compound; space group; system; functional; remark; result
Cu; No. 225; kink in the [011]-oriented step on the (100) surface, unreconstructed, from the vicinal (11 -2 1) surface with kinks 7.6 Å apart and terraces 9.3 Å wide, mean over the Cu atoms with 7 neighbours within 3.03 Å; PBEsol; -; "atomic shift from the bulk-truncated position perpendicular to the vicinal plane (positive toward the vacuum) -0.12 Å; average bond length change relative to bulk -1.9 %; centre of the occupied d band (ε_d − E_F) -2.40 eV"
intermetallic NiAl; No. 221; [1-11] step on the (110) surface, unreconstructed, one layer high, from the vicinal (3 2 -1) surface with terraces 5.8 Å wide, for the Ni atom with 12 neighbours within 2.98 Å; PBEsol; -; "atomic shift from the bulk-truncated position perpendicular to the vicinal plane (positive toward the vacuum) 0.03 Å; average bond length change relative to bulk -0.1 %; centre of the occupied d band (ε_d − E_F) -2.16 eV"
intermetallic RuAl; No. 221; (310) facet, 16.0 Å slab, relaxed in the 1×1 cell, cut between atomic planes 0.94 Å apart, with Ru and Al outermost on both sides, for the Ru atom 1.62 Å below the outermost atom; r2SCAN; r2SCAN probably overstates the clean faces' magnetism; "atomic displacement along the outward surface normal from the bulk-truncated position 0.12 Å; in-plane displacement from the bulk position 0.00 Å; QTAIM atomic charge -2.45 e; minimum Ru-Al distance 2.464 Å; magnetic moment on the atom 0.02 μB"
molybdenum silicide (MoSi2); -; [3-31] step on the (110) surface, C11b structure, unreconstructed, one layer high, from the vicinal (4 3 -3) surface with terraces 7.9 Å wide, mean over the Mo atoms with 8 neighbours within 3.13 Å; PBEsol; -; "atomic shift from the bulk-truncated position perpendicular to the vicinal plane (positive toward the vacuum) -0.10 Å; average bond length change relative to bulk -1.3 %; centre of the occupied d band (ε_d − E_F) -2.42 eV"